First-principles data

crystal & symmetry & case & method & remark & ρ(300 K) [micro-ohm cm] & experimental value \\
\hline
Pt$_{2}$TeY$_{2}$ & P$\bar{6}$m2, no. 187 & lattice parameters set to Y$_{2}$Ni$_{2}$Te values & DFT-PBEsol & doubtful & 70.9 & - \\
RuPdGa2 & Fm-3m & - & DFT-PBEsol & - & 14.2 & - \\
C$_{2}$Hf$_{3}$N$_{2}$Zr & P4mm, no. 99 & lattice parameters set to Hf$_{3}$TiC$_{2}$N$_{2}$ values & DFT-PBEsol & - & 10.7 & - \\
CuRhSi$_{2}$Ti & I$\bar{4}$m2, no. 119 & - & DFT-PBEsol & - & 45.4 & - \\
hcp Sc & - & - & DFT (r2SCAN) & - & 56.9 & resistivity = 56.5 μΩ cm \\
Au$_{2}$NiZn$_{3}$ & P4/mmm, no. 123 & - & DFT-PBEsol & - & 8.6 & - \\
CoGa$_{5}$Y & P4/mmm, no. 123 & - & DFT-PBEsol & - & 12.9 & - \\
SeTi$_{2}$ & P4/nmm, no. 129 & - & DFT-PBEsol & doubtful & 68.3 & - \\
AlCaHfPt$_{2}$ & I$\bar{4}$m2, no. 119 & - & DFT-PBEsol & - & 40.5 & - \\
CoGe$_{2}$ & Pnnm, no. 58 & - & DFT (r2SCAN) & - & 29.9 & CoGe2 (phase not stated): resistivity = 35 μΩ cm \\
AgCu$_{4}$Rh & F$\bar{4}$3m, no. 216 & - & DFT-PBEsol & - & 9.2 & - \\
α-Ta & - & shear strain of +4.5% between the [110] and [001] directions & DFT-PBEsol & - & 13.6 & unstrained Ta (Im-3m): resistivity = 13.5 μΩ cm (298 K) \\
Ti4AuAsC2 & P-6m2 & on the lattice of Ti4AuAsN2 & DFT-PBEsol & - & 57.2 & - \\
PtAl5 & C2/m & - & DFT-PBEsol & - & 11.3 & - \\
AgGa$_{3}$Sc$_{2}$ & P3m1, no. 156 & - & DFT (r2SCAN) & - & 28.7 & - \\
GaMg$_{2}$Ti & P4/mmm, no. 123 & - & DFT (r2SCAN) & - & 19.2 & - \\
MoRuTaW & P4mm, no. 99 & - & DFT-PBEsol & - & 52.5 & - \\
CNTaZr & P6$_{3}$mc, no. 186 & lattice parameters set to TaNbCN values & DFT (r2SCAN) & - & 25.4 & - \\
HfNV$_{2}$ & P4/nmm, no. 129 & - & DFT-PBEsol & - & 48.4 & - \\
Hf2InN & P63/mmc & - & DFT-PBEsol & - & 23.1 & - \\
Mg$_{7}$Zn & P$\bar{6}$m2, no. 187 & - & DFT (r2SCAN) & - & 8.0 & - \\
AlIrW$_{6}$ & Pm$\bar{3}$, no. 200 & - & DFT (r2SCAN) & - & 103.4 & - \\
N$_{2}$TaV & P321, no. 150 & - & DFT (r2SCAN) & - & 24.7 & - \\
ScHfP2 & R-3m & - & DFT (r2SCAN) & - & 17.2 & - \\
HfNbMo2 & Pm & - & DFT (r2SCAN) & - & 17.6 & - \\
AuCu$_{5}$Sn$_{2}$ & I4/mmm, no. 139 & lattice parameters set to AuCu$_{5}$Ga$_{2}$ values & DFT (r2SCAN) & - & 4.7 & - \\
Ca2PtPd & P4/mmm & - & DFT-PBEsol & - & 7.3 & - \\
AuZr & P4/mmm, no. 123 & lattice parameters set to TiAu values & DFT (r2SCAN) & - & 9.6 & - \\
CuGeZr & I4/mmm, no. 139 & - & DFT-PBEsol & - & 13.2 & - \\
Zr4PdZn & P4/mmm & - & DFT-PBEsol & - & 36.5 & - \\
Cu$_{3}$GeS$_{4}$ & I$\bar{4}$2m, no. 121 & - & DFT-PBEsol & - & 26.9 & - \\
AgCu$_{4}$In & F$\bar{4}$3m, no. 216 & - & DFT-PBEsol & - & 7.9 & - \\